When a pair of neutral Na and Mn atoms in vacuum (lowest-energy state found, classical scattering from the repulsive branch, as a function of c.m. collision energy) is calculated with scalar-relativistic LDA (remark: not checked against measurements), the momentum-transfer cross section (at 100 eV) is 2.75 Å², the momentum-transfer cross section (at 300 eV) is 1.50 Å², the momentum-transfer cross section (at 1000 eV) is 0.694 Å² and the momentum-transfer cross section (at 3000 eV) is 0.318 Å².